Simulation summary

| crystal | case | functional | remark | zinc 2p3/2 core-electron binding energy shift (ΔCEBE) from the same level in the substrate [eV] |
|---|---|---|---|---|
| clean amorphous InGaZnO₄ surface | surface Zn atom (bonded to 3 O, and to Br of the adsorbate; 1.5 Å below the adsorbate-free surface's top heavy atom; one of 2 alike) beside reacted HBr (split into Br (on Zn) and H (on O)), coverage 0.86 per nm² | PBEsol ΔSCF on r²SCAN+rVV10 geometries | its lab check passed, but had no case like this; one small patch, and a learned potential made the glass; other products may be lower | 0.34 |